Computed values

When nitrogen on the oxygen site near the interface of a-SiO$_2$ on a-InGaZnO$_4$ (site in the amorphous InGaZnO$_4$ film, 3.0 Å off interface 1, bonds to 1 gallium, 1 indium and 2 zinc) is calculated with TASK (remark: one site in one model; shallow levels aren't counted; includes a wider rearrangement of the stack; a more oxidized form may be more stable), the most stable defect charge state with the Fermi energy at the amorphous InGaZnO$_4$ valence-band edge is 5 e and the most stable charge state when E$_F$ lies at the CBM of a-InGaZnO$_4$ is -1 e.
When near-interface N_O plus H in an a-Al$_2$O$_3$/a-InGaZnO$_4$ stack (distance from interface 1 into the amorphous InGaZnO$_4$: 6.5 Å) is calculated with HISS (remark: one site in one model; shallow levels aren't counted; the passivant doesn't stay bonded at the defect; includes a wider rearrangement of the stack; a more oxidized form may be more stable; its depth differs with its charge), the most stable defect charge state with the Fermi energy at the amorphous InGaZnO$_4$ valence-band edge is 6 e and the most stable charge state when E$_F$ lies at the CBM of a-InGaZnO$_4$ is 0.00 e.